1. BaAuGe in P6₃/mmc, In dopant on an Au site, 1 out of 8: r²SCAN a 4.502 Å, c lattice constant 9.816 Å, average distance from the dopant site to its 3 nearest neighbors 2.640 Å, relative change in volume per atom 1.800 %